Calculated properties

HSE06 predicts that a Ge vacancy near the interface of SiO2 on Si0.75Ge0.25(110) strained to Si (6.8 Å into the Si0.75Ge0.25 from interface 1, at a site bonded to 1 Ge + 3 Si) (remark: one site in one model; a nearby site is lower; a lower state of another sort isn't counted; this method missed its lab check; includes rebonding) has a Franck–Condon (vertical) charge transition level, -1 → -2, above the Si₀.₇₅Ge₀.₂₅ valence band edge of 1.02 eV, an E_rel (q: -1 → -2, after the vertical transition) of 0.49 eV, a Franck–Condon (vertical) charge transition level, -2 → -1, above the Si₀.₇₅Ge₀.₂₅ valence band edge of 0.48 eV, an E_rel (q: -2 → -1, after the vertical transition) of 0.05 eV and a ΔQ (-1/-2) of 7.5 amu^½ Å. HSE06 predicts that Zn on Si's site near the interface of pseudomorphic Si0.75Ge0.25 on Si(001) (2.0 Å from interface 1 into the Si, bonded to 4 Si atoms) (remark: one site in one model; this method missed its lab check) has a Franck–Condon (vertical) charge transition level, 0 → -1, above the Si₀.₇₅Ge₀.₂₅ valence band edge of 0.11 eV, an E_rel (q: 0 → -1, after the vertical transition) of 0.07 eV, a Franck–Condon (vertical) charge transition level, -1 → 0, above the Si₀.₇₅Ge₀.₂₅ valence band edge of -0.02 eV, an E_rel (q: -1 → 0, after the vertical transition) of 0.05 eV and a ΔQ (0/-1) of 1.7 amu^½ Å. HSE06 predicts that a Si vacancy near the interface of HfO2/SiO2 on Si0.75Ge0.25(001) strained to Si (3.1 Å into the Si0.75Ge0.25 from interface 4, the lower (001) face of Si0.75Ge0.25 against SiO2, at a site bonded to 2 Ge + 2 Si) (remark: one site in one model; not converged with the cell's size; this method missed its lab check) has a Franck–Condon (vertical) charge transition level, -1 → -2, above the Si₀.₇₅Ge₀.₂₅ valence band edge of 0.85 eV, an E_rel (q: -1 → -2, after the vertical transition) of 0.18 eV, a Franck–Condon (vertical) charge transition level, -2 → -1, above the Si₀.₇₅Ge₀.₂₅ valence band edge of 0.32 eV, an E_rel (q: -2 → -1, after the vertical transition) of 0.35 eV and a ΔQ (-1/-2) of 6.1 amu^½ Å.